Interstitial Al in Ge4Se3S [P-1] (an ordered alloy) was studied in HSE06 (remark: this charge state isn't settled), where its distance from the Al atom to its nearest neighbour, S (charge +3) equals 2.25 Å and its distance from the Al atom to its nearest neighbour, S (charge +1) equals 2.26 Å.

substitutional Al on the Mo site in freestanding 2H-MoS2 monolayer was studied in HSE06 (remark: such sites, shapes and spins missed their lab check), where its distance from the Al atom to its nearest neighbour, S (charge +1) equals 2.38 Å, its Bader charge of the Al atom (charge +1) equals 2.35 e, its distance from the Al atom to its nearest neighbour, S (charge 0) equals 2.40 Å, its Bader charge of the Al atom (charge 0) equals 2.36 e, its distance from the Al atom to its nearest neighbour, S (charge -1) equals 2.38 Å and its Bader charge of the Al atom (charge -1) equals 2.37 e.

An Al(i) center in wurtzite CdS [No. 186] was studied in DD-RSH-CAM (remark: the guest may have taken a host atom's site), where its distance from the Al atom to its nearest neighbour, S (charge +3) equals 2.22 Å, its distance from the Al atom to its nearest neighbour, S (charge +2) equals 2.26 Å and its distance from the Al atom to its nearest neighbour, S (charge +1) equals 2.30 Å.